Computed values

- ordered Mg1.5Cd0.5Sn0.5Si0.5O4 (R3m): r2SCAN+D3(BJ)-ATM average volume per atom 11.0 A^3/atom
- Pb2ZnH6 (lead zinc hydride) (I4/mmm): DFT-PBEsol mass density 8.011 g/cc, mean nearest-neighbour distance 2.033 Å, lattice parameter along the a axis 3.558 Å, lattice parameter c 15.91 Å
- ordered Ge0.2Si0.8C (P3m1): GFN1-xTB (tight binding) hole effective mass (harmonic mean over directions) 0.911 m₀, arithmetic mean of the Voigt and Reuss shear moduli 129.8 GPa, Hill-averaged Young's modulus 319.1 GPa, c11 387.8 GPa, c12 116.6 GPa
- NiO2, sheet, -1.5% biaxial strain in its plane: DFT-PBEsol ionisation energy 8.17 eV
- ilmenite lithium niobate, ε_biax = +2.4% in the (10-10) plane: DFT-PBEsol (remark: doubtful) hole effective mass (harmonic mean over directions) 1.808 m₀
- ordered Hf0.5Zr0.5GeO4 (I-4), +3% equibiaxial strain in (001), other strain components zero: HSE06@PBE theoretical band gap 5.36 eV
- TaNbO5 (P21/m): DFT-PBEsol theoretical band gap 2.14 eV
- ordered Sc0.75Ga0.25N (C2/m): DFT-PBE average volume per atom 11.1 A^3/atom
- Ba2FeSnO6 (barium iron tin oxide) (Fm-3m): PET-OMat-S (machine-learned potential) K0 111 GPa
- GaAlO3 (gallium aluminum oxide) (R-3), external pressure of 4.5 GPa: DFT-PBEsol lattice parameter along the a axis 4.858 Å, lattice parameter c 13.16 Å, mass density 5.358 g/cc, mean nearest-neighbour distance 1.871 Å, shortest bond length from O to its first coordination sphere 1.863 Å, first-shell O bond distance (max.) 2.088 Å
- SnSi2CGe2 (P3m1), at 5 GPa: DFT-r2SCAN theoretical band gap 0.00 eV
- Ta2GeTe (Imm2), -1.5% biaxial strain in the (010) plane: DFT-PBEsol first-shell Ge bond distance (max.) 2.642 Å, out-of-plane strain normal to (010) 1.569 %
- Ta3Ti intermetallic (Cmmm): DFT-r2SCAN density of states within about 0.2 eV of the Fermi energy 1.534 states/eV per atom, mean Fermi speed 3.478 10⁵ m/s
- In5GaSe5S (P3m1): HSE06@PBE theoretical band gap 0.83 eV
- layered perovskite Sr2MoO4 (I4/mmm): LAK density of states within about 0.2 eV of the Fermi energy 0.328 states/eV per atom
- TiSi (Cmmm), -1% uniaxial strain along [001]: DFT-PBEsol average volume per atom 14.1 A^3/atom
- antifluorite sodium oxide: MACE-MPA-0 (machine-learned potential) E_f -1.30 eV per atom [experiment: formation enthalpy -99.4 kcal/mol (anti-fluorite, 298 K)]
- ordered HgSe0.5Te0.5 (P3m1): DFT (LDA) E_f -0.17 eV per atom
- Ge3SO6 (P2_1/m): rev-vdW-DF2 electron effective mass 0.92 m₀
- Ca4AlBi intermetallic (P4mm): DFT-r2SCAN average volume per atom 33.2 A^3/atom
- HfNb3S8 (hafnium niobium sulfide) (C2/m): rev-vdW-DF2 theoretical band gap 0.00 eV
- ordered Ga0.5Al0.5Sb (C2/m): DFT-PBE E_f 0.04 eV per atom
- ordered In0.5Ga0.5N (P-4m2), ε_biax = +0.5% in the (001) plane: DFT-PBEsol lowest zone-centre optic mode frequency (negative when imaginary) 146.7 1/cm
- ordered Mg0.5Hg1.5GeSe4 (C2), ε_biax = +1.6% in the (001) plane: PET-OMat-S (machine-learned potential) average volume per atom 28.7 A^3/atom